First-principles data

When the reaction Si-O + NH3 → Si-NH2 + H-O of one molecule with one Si-O bond in a-TiSi2O6 (minimum from a search over such bonds) is calculated with r2SCAN+rVV10 (remark: this method missed its lab check on reaction energies; a learned potential made the glass; the search is unsure in glasses with a metal; includes a lasting rearrangement of the glass), the reaction energy (from the free gas and the empty glass, negative if favourable) is -0.82 eV. We ran PBEsol ΔSCF on r2SCAN+rVV10 geometries on a C atom (bonded to H, C and N; one of 2 alike) of intact adsorbed 1,3-dimethylimidazol-2-ylidene on bare Co(0001) surface (coverage 1.19 × 10¹⁴ cm⁻²) (remark: not checked against measurements; the hole is probably overscreened in this small cell; a charge-transfer final state, so the main line may lie higher) and found that its core-level C 1s binding-energy shift (relative to C bonded to H, C and N in gaseous IMe, after adding the adsorbate-free surface's work function) is 0.04 eV. We ran r2SCAN meta-GGA on an In atom (bonded to 5 O; 3.20 Å from the defect) at an O vacancy with one H 2.2 Å away (charge -1; as H on metal; the missing O was bonded to 1 In, 1 Ga and 1 Zn; the metals nearest to the vacant site are In at 1.6 Å, Ga at 1.7 Å, Zn at 2.5 Å, Zn at 2.7 Å and Ga at 3.7 Å) in amorphous InGaZnO4 (remark: not checked against measurements; a learned potential made the glass; metals trap two of the electrons, and in HSE06 such forms are almost never as stable as charge +1; without the cell's charged background, about 0.2 eV higher per unit of positive charge; with the core hole its sign may differ) and found that its initial-state In 1s binding-energy shift (relative to its element's mean in the defect-free film) is -0.08 eV and its initial-state In 1s binding-energy shift (relative to the same atom without the defect) is -0.48 eV. We ran r2SCAN+rVV10 on the reaction (O)2AlEt* + H2O → (O)2Al(OH)* + C2H6 (co-reactant's ligand exchange; following O-H* + AlEt3 → O-AlEt2* + C2H6 and then O-H* + O-AlEt2* → (O)2AlEt* + C2H6; the grafted Al is bonded to two O and one OH of the surface) on α-phase Al2O3(0001) surface after hydroxylation, with an areal density of bridging OH of 15.3 nm⁻² (cell cross-section 1.37 nm² parallel to the surface) and found that its zero-point correction to the activation barrier (from the adsorbed state) is -0.12 eV, its zero-point correction to the transition-state energy (relative to the separated reactants) is -0.02 eV, its zero-point correction to the adsorption energy before reaction is 0.10 eV and its zero-point correction to the reaction energy (from the separated reactants to the separated products) is 0.06 eV.